With RPBE on rescaled PBEsol geometries, we obtain for the H adatom on the (100) surface of cubic titanium nitride (TiN) (space group #225) (unreconstructed vicinal (501) surface, steps along [010], 10.5 Å terraces, one H per 8.4 Å of step, H at the step bonded to 1 step-foot Ti and 1 step-edge Ti) (remark: not checked against measurements; a single point with large forces left, so relaxing it would change the energy) an energy relative to the most stable terrace site of -0.90 eV.